DFT results

Task: estimate the r2SCAN result for interfacial Cu at coincident Mo(110)/Ti(0001) (one solute atom per 1.05 nm², matched at 15:14 surface cells, rotated by 0.4°, Ti strained by 1.4% and -0.6%) (remark: not checked against measurements; an idealized interface, with no sites tried inside the Ti; the partner has distorted; may depend strongly on the coverage; the host has moments that may be an artifact).
Answer: free-surface segregation energy of a substitutional solute in molybdenum, segregated to the Mo fracture surface (negative if bound) -0.87 eV